* CaAgTeF (P4/nmm, no. 129): PET-MAD-S 1.6 (machine-learned potential) lowest optical phonon at the zone centre (negative if imaginary) 53.50 cm⁻¹
* Ag2AuGaF6 (C2/m): optB88-vdW calculated smallest direct gap 1.146 eV
* Ga2B2N3As (P3m1), at 6 GPa: mBEEF calculated band gap 0.00 eV
* Sc4AsTeSe3 (P1), Cm order: MS1 density of states within about 0.4 eV of the Fermi level 0.332 states/eV per atom